DFT results

Formula; Symmetry; Case; Method; Remark; Result
Nb₅Ag; P2/m; -; r2SCAN; -; DOS within ~0.4 eV of EF 0.937 states/eV per atom
cinnabar-type cadmium telluride; P3₁21; point defect Hg_Cd, 1 in 12; r2SCAN; -; substitutional energy 0.74 eV
La₈AgCu₂; C2/m; (110) facet, 14.8 Å film; r2SCAN; -; surface energy σ 0.89 J m-2
CsSnBi; P6₃mc; (101̄0) facet, 7.9 Å film; PBEsol+D3(BJ); doubtful: it includes the strain energy of another functional's geometry; surface energy σ 0.59 J m-2
La₃NiSn; P6₃/mmc; point defect Pb_Sn, 1 in 6; PET-MAD-S 1.6 (machine-learned potential); -; substitutional energy 0.13 eV
Mg₄Pt₂GaGe; P6̄m2; (112̄0) facet, 10.9 Å film; rMS-RPBEl; doubtful; DOS within ~0.2 eV of EF 0.391 states/eV per atom
In5Ga2AlN8; P3m1; neutral Ga vacancy (site 2 of 2), 48-atom cell, from the pure elements; SevenNet-0 (machine-learned potential); -; formation enthalpy 6.17 eV
NaLiMgZrSe4; P2/m; -; MACE-MPA-0 (machine-learned potential); -; "VRH shear modulus G 23.54 GPa; Hill-averaged Young's modulus 59.62 GPa; highest zone-center phonon frequency of the computed cell 268.4 cm⁻¹; enthalpy of mixing ΔH_mix from the P2/m end members Na₂MgZrSe₄ and Li₂MgZrSe₄ 16.17 meV/atom; ν_VRH 0.267; longitudinal sound speed in the polycrystalline material 4.158 km/s"
α2-trititanium aluminide; -; point defect As_Ti, 1 in 18; r²SCAN+SOC; -; calculated energy gap between occupied and unoccupied states 0.000 eV
Au₂Cu₃InSn₆; R3̄; -; HSE06; doubtful: it includes the strain energy of another functional's geometry; formation energy from the elements -0.03 eV/atom
Ni₂MoGe₃; Pmc2₁; -; PBEsol; -; θD from elastic constants 451.0 K
CoCu₃Al₆; P3m1; point defect Si_Al (site 6 of 6), 1 in 18; TM; -; DOS within ~0.4 eV of EF 0.238 states/eV per atom